The band of the O-H stretch of weakly hydrogen-bonded OH bonded to Si (4 modes per cell) at the reacting site before the step O-MoOCl3* + NH3 → O-MoOCl2(NH2)* + HCl (earlier: MoOCl4 binds at O-H and loses Cl as HCl) on low-cristobalite SiO$_{2}$(101) (single-silanol coverage: 4.9 nm⁻²) (cell area 1.6 nm²) was studied in PBEsol (remark: not checked against measurements), where its infrared intensity (per cell, field normal to the surface) equals 150 km/mol.